DFT results

[PBEsol] TaVO5 [P4/n], Mo substituting for Ta (Mo_Ta), 1 in every 4 substituted (remark: doubtful: the moment doesn't fit the electron count, so bands are partly filled on this k-mesh): net spin magnetic moment per cell = 0.778 μB, maximum site-projected spin moment = 0.219 μB
[HSE06] zirconium oxide (ZrO2) [Pca21], In substituting for Zr (InZr), 1 in every 8 substituted: net spin magnetic moment per cell = 1 μB
[HSE06] Mg2Al2S2Se3, neutral Al-on-Mg antisite in a sheet, 36-atom cell (remark: doubtful): net spin magnetic moment per cell = 0.500 μB, maximum site-projected spin moment = 0.024 μB
[HSEsol] KCr4O8 [I4/m], neutral interstitial N (N_i), supercell size: 26 atoms: net spin magnetic moment per cell = 17 μB, maximum site-projected spin moment = 2.246 μB
[HLE16] Na2AcYS4 [P2/m], neutral Ac vacancy (VAc), supercell size: 32 atoms: net spin magnetic moment per cell = 2.999 μB, maximum site-projected spin moment = 0.366 μB
[r2SCAN] Fe5Co7 [P3m1], Ir substituting for Co (site 7 of 7), 4.76% Ir (remark: doubtful: the result may owe much to the strain of another method's geometry): net spin magnetic moment per cell = 73.69 μB, maximum site-projected spin moment = 2.680 μB
[r2SCAN] In2PAs [I212121], Hg substituting for In (HgIn) (site 2 of 3), 1 in every 16 substituted (remark: doubtful): net spin magnetic moment per cell = 0.228 μB, maximum site-projected spin moment = 0.054 μB
[r2SCAN] Cs2RuCl6 [Fm-3m], Rb substituting for Cs, 1 in 8: net spin magnetic moment per cell = 8 μB
[r2SCAN+D3(BJ)-ATM] Sc3InAl2N6 [Pmmm], Hg substituting for Al, 1 in 8 (remark: doubtful: the moment doesn't fit the electron count, so bands are partly filled on this k-mesh): net spin magnetic moment per cell = 0.584 μB, maximum site-projected spin moment = 0.106 μB
[r2SCAN] InAl2BP4 [Cm], neutral P vacancy (site 3 of 4), 32-atom cell (remark: doubtful): net spin magnetic moment per cell = 1.002 μB
[vdW-DF-cx] ilmenite nickel titanium oxide, Mn substituting for Ti (MnTi), doped with 25% manganese (remark: not the ground state): net spin magnetic moment per cell = 11 μB, maximum site-projected spin moment = 2.756 μB
[AM05] La2FeAlO6 [I4/m], Ru substituting for Fe (RuFe), 1 in every 4 substituted (remark: not the ground state): net spin magnetic moment per cell = 16 μB, maximum site-projected spin moment = 3.951 μB
[TASK] La2ScFeO6 [P-1], neutral interstitial Li (Li_i), supercell size: 30 atoms (remark: not the ground state): net spin magnetic moment per cell = 14 μB, maximum site-projected spin moment = 4.151 μB
[SCAN] LaLuAl2O6 [Imm2], neutral Lu vacancy, 40-atom cell: net spin magnetic moment per cell = 3 μB, maximum site-projected spin moment = 0.482 μB
[PBEsol] Sb2Se2Te [R-3m], Pt substituting for Sb (PtSb), 1 in every 26 substituted (remark: doubtful): net spin magnetic moment per cell = 0.480 μB, maximum site-projected spin moment = 0.094 μB
[r2SCAN] PbCdBr2I2 [C2/m], neutral Pb vacancy (VPb), supercell size: 36 atoms (remark: doubtful: the moment doesn't fit the electron count, so bands are partly filled on this k-mesh): net spin magnetic moment per cell = 0.985 μB, maximum site-projected spin moment = 0.054 μB